At the Boltzmann equation in r2SCAN, with In's mass set to 25 level, InZnAsSe [No. 31] (temperature: 300, mass of: In, mass: 25.0) shows a κl,avg (300 K, BTE, r2SCAN, mass of one element modified) of 11.27 W/mK, a phonon thermal conductivity κph in the highest-κ direction at 300 K, from the Boltzmann equation with r2SCAN and a modified mass for one element of 12.16 W/mK, a lowest directional κL at 300 K (r2SCAN, phonon BTE, mass of one element altered) of 10.63 W/mK, a κ_lat anisotropy ratio (max/min) at 300 K from the r2SCAN phonon BTE with mass substitution on a single element of 1.14, a mean phonon thermal conductivity of the isotopically pure crystal at 300 K from the Boltzmann transport equation in r2SCAN, with the mass of one element altered of 11.54 W/mK and a mean fractional linewidth ⟨Γ/ω⟩ at T = 300 K from the phonon BTE (r2SCAN, one element assigned a different mass) of 1.04 %. At the Boltzmann equation in r2SCAN level, stannite ZnCu2SiTe4 [No. 121] shows a r2SCAN Boltzmann-transport lattice thermal conductivity anisotropy (highest/lowest direction) at 300 K of 1.27, a r2SCAN BTE phonon thermal conductivity κph in the direction of poorest heat conduction at 300 K of 7.32 W/mK, a mode-averaged phonon linewidth normalized by frequency at 300 K with the r2SCAN meta-GGA of 1.0 % and an orientation-averaged phonon thermal conductivity at 300 K from r²SCAN Boltzmann transport calculations of 8.63 W/mK. According to HSE06, GePN3 [P21] has a calculated minimum direct band gap of 5.52 eV, a mass per unit volume of 4.04 g/cm³ and a ΔE vs. competing phases of 29 meV/atom. According to HSE06, CsSmTe2 [P63/mmc] (remark: 4f levels left out) has a calculated minimum direct band gap of 2.70 eV and a calculated band gap including spin-orbit coupling of 1.64 eV.